Computed values

Task: estimate the LDA result for the (11-20) surface of ScAlN2 [P3m1] (8.3 Å film).
Answer: ionization potential 4.76 eV

Task: estimate the r2SCAN result for the Al₅As₂Sb₃(010) surface [Cm, monoclinic] (8.4 Å film).
Answer: ionization potential 5.27 eV

Task: estimate the PBEsol+D3(BJ) result for a sheet of CaTlTeI (remark: doubtful).
Answer: ionization potential 6.00 eV

Q: What does WC give for the Al₂GaP₂Sb(100) surface [I-4m2, tetragonal] (4.0 Å film)?
A: The ionization potential is 4.89 eV.

Q: What does HSE06 give for the (11-20) surface of CdSnCl6 [R-3] (9.4 Å film)?
A: The ionization potential is 8.53 eV.

Q: What does r2SCAN give for the AsIn(001) surface [P4₂/mnm, tetragonal] (6.5 Å film)?
A: The ionization potential is 5.07 eV.
As measured, AsIn (F-43m) has an ionisation energy of 5.31 eV (photothreshold).

Q: What does HSEsol give for the (010) surface of MgCdO2 [Pmmn] (6.7 Å film)?
A: The ionization potential is 5.79 eV.

Task: estimate the PBEsol result for the Al₂AsIn₃N₄(11-20) surface [R3m, rhombohedral] (7.0 Å film).
Answer: ionization potential 4.91 eV

Q: What does r²SCAN+D4 give for the Al₄GaN₅(110) surface [I4/m, tetragonal] (18.3 Å film)?
A: The ionization potential is 5.30 eV.

Q: What does HSE06 give for an I-for-Br substitution (I_Br) (next to 3 Mn) in a sheet of Br₆Mn₂Pb (1 in 18)?
A: The ionization potential is 7.29 eV.

Q: What does PBEsol give for a sheet of F₈MgSb₂?
A: The ionization potential is 6.91 eV.

Task: estimate the r2SCAN result for the PRuS(001) surface [P2₁/c, monoclinic] (10.8 Å film).
Answer: ionization potential 5.33 eV

Q: What does rVV10 give for a sheet of S₄ScTl₅ [C2/m, monoclinic] (1 layer)?
A: The ionization potential is 4.29 eV.

Q: What does r2SCAN give for the Pb₂S₂SnTe(10-10) surface [P-3m1, trigonal] (3.7 Å film) (remark: doubtful: the cell's symmetry or starting geometry may have kept it from a lower structure)?
A: The ionization potential is 4.00 eV.

Task: estimate the HSE06 result for the AsSr(100) surface [Immm, orthorhombic] (9.1 Å film).
Answer: ionization potential 3.03 eV

Q: What does HSE06 give for the Bi₂MgO₄(010) surface [C2/m, monoclinic] (6.7 Å film)?
A: The ionization potential is 6.03 eV.

Task: estimate the PBEsol result for the CuF₄Na₂(010) surface [P2₁/c, monoclinic] (4.6 Å film).
Answer: ionization potential 5.57 eV

Task: estimate the PBEsol result for a (11-20) film of RbRuF6 (about 8 Å thick).
Answer: ionization potential 7.76 eV

Task: estimate the vdW-DF result for the AlAsIn₄Sb₄(010) surface [Imm2, orthorhombic] (9.0 Å film).
Answer: ionization potential 4.55 eV

Q: What does HSE06 give for the S₃Sc₂(10-10) surface [R-3c, rhombohedral] (5.5 Å film)?
A: The ionization potential is 7.40 eV.

Q: What does PBEsol give for the (001) surface of ZrSnO4 [C2/c] (7.6 Å film)?
A: The ionization potential is 6.50 eV.

Q: What does r²SCAN+D3(BJ)-ATM give for the CuK₂NbSe₄(100) surface [Fddd, orthorhombic] (5.7 Å film)?
A: The ionization potential is 4.10 eV.

Q: What does PBEsol give for the Cd₂MgSTe₂(11-20) surface [P3m1, trigonal] (11.0 Å film)?
A: The ionization potential is 5.57 eV.

Task: estimate the r2SCAN result for the Al₃As₂P(10-10) surface [P6₃mc, hexagonal] (6.9 Å film).
Answer: ionization potential 5.67 eV

Task: estimate the vdW-DF2 result for the CuMgP(11-20) surface [P6₃mc, hexagonal] (5.9 Å film) (remark: doubtful: the cells may differ in a second way, such as a distortion that only some of them made, so their differences needn't come from the stated change).
Answer: ionization potential 5.07 eV

Task: estimate the HISS result for the Cd₅S₂Se₂Te(010) surface [Cm, monoclinic] (8.6 Å film).
Answer: ionization potential 6.59 eV

Task: estimate the PBEsol result for the CaO₅Se₂(001) surface [C2/c, monoclinic] (10.7 Å film).
Answer: ionization potential 6.60 eV

Task: estimate the MS-B86bl result for the Si₃Sn(100) surface [Pmmn, orthorhombic] (8.1 Å film, hydrogen-capped).
Answer: ionization potential 4.83 eV

Task: estimate the r2SCAN result for the AgAlCdTe₃(010) surface [Cm, monoclinic] (11.1 Å film).
Answer: ionization potential 5.42 eV

Task: estimate the HSE06 result for the Cu₂GeMgSe₄(100) surface [I-42m, tetragonal] (14.3 Å film).
Answer: ionization potential 6.55 eV

Task: estimate the PBEsol result for the O₂Pb(100) surface [Pnma, orthorhombic] (4.1 Å film).
Answer: ionization potential 7.13 eV

Task: estimate the r²SCAN+D3(BJ)-ATM result for a sheet of Ga4TeSeS2 [Pm] (3 layers) (remark: doubtful).
Answer: ionization potential 5.10 eV